FeCoPt (space group Cmcm, No. 63) / DFT-r2SCAN / V/N: 12.9 Å^3/atom
Ca2LaIn9 (space group P4/mmm, No. 123), Zn-for-In substitution (site 4 of 4), 1 in every 18 substituted / PET-OMAD-S (machine-learned potential) / energy of substitution: 0.45 eV
CaRuPb2O6 (space group P21/c) / SevenNet-l3i5 (machine-learned potential) / arithmetic mean of the Voigt and Reuss shear moduli: 34.15 GPa / Young's modulus (Voigt–Reuss–Hill average): 92.26 GPa / max. Γ phonon freq. (computed cell): 606.5 cm⁻¹ / Poisson's ratio (Voigt–Reuss–Hill average): 0.351 / longitudinal sound speed in the polycrystalline material: 4.432 km s⁻¹ / transverse elastic wave velocity in the polycrystal: 2.125 km s⁻¹
Cu2HgGeS2Se2 (110) (space group Fmm2, No. 42), film thickness 5.6 Å / DFT-r2SCAN / calculated E_gap: 1.18 eV
ScSe (11-20) (space group P-6m2, No. 187), film thickness 12.6 Å / DFT-PBEsol / surface energy: 1.01 J/m²
CsVSe3 (110) (space group C222_1, No. 20), film thickness 6.5 Å / HISS / calculated smallest direct gap: 0.270 eV
Zn2Sn2PSb3 (space group C2, No. 5), Ga-for-Sn substitution, 1 in every 8 substituted / DFT-r2SCAN / calculated widest gap in the density of states around EF: 0.321 eV / calculated HOMO-LUMO gap: 0.000 eV
InAl4PAs4 (010) (space group Cm, No. 8), film thickness 6.1 Å / PET-OMAD-S+D3(BJ) (machine-learned potential) / surface energy: 1.05 J/m²
CsScMnBr6 (11-20) (space group P312, No. 149), film thickness 13.6 Å / r2SCAN+rVV10 (remark: doubtful: it includes the strain energy of another functional's geometry) / surface energy: 0.22 J/m²
In2GaAl3N6 (space group Pm), neutral N interstitial, 24-atom cell / DFT-PBEsol / total magnetic moment per cell: 1 μB / largest local magnetic moment (spin contribution): 0.258 μB
Pd5Zn2Si (100) (space group Pbam, No. 55), film thickness 13.4 Å / HSE12s / work function Φ: 4.48 eV
Ba2NiZn (space group R3m, No. 160) / SevenNet-0 (machine-learned potential) / stiffness matrix element C44: 4.60 GPa / Poisson's ratio (Voigt–Reuss–Hill average): 0.301 / longitudinal sound speed in the polycrystalline material: 2.314 km s⁻¹ / transverse elastic wave velocity in the polycrystal: 1.234 km s⁻¹ / Debye temperature derived from elastic moduli: 124.5 K